First-principles data

(3-aminopropyl)triethoxysilane adsorbed on Si(100)-(2×1), with one Cl on each dimer atom, coverage 0.42 per nm², intact | r2SCAN+rVV10 (remark: not checked against measurements) | adsorption energy (negative if bound) -0.93 eV
SiMe3(NEt2) adsorbed on bare TiN(100), coverage 0.86 per nm², intact | rev-vdW-DF2 (remark: the same calculation in r2SCAN+rVV10 missed its lab check) | adsorption energy (negative if bound) -0.76 eV